Simulation summary

Calculations on the Ag_{Ru} defect (site 5 of 5) in Ru5Co (P-3m1) (x_Ag = 10%) with hybrid DFT (HSE06) yield an electronic density of states near the Fermi level (within about 0.4 eV) of 0.580 states/eV per atom and a largest local magnetic moment (spin contribution) of 2.232 Bohr magnetons.
Calculations on FeIr5 (Cmmm) with DFT-PBEsol yield an electronic density of states near the Fermi level (within about 0.4 eV) of 1.088 states/eV per atom and a largest local magnetic moment (spin contribution) of 2.105 Bohr magnetons.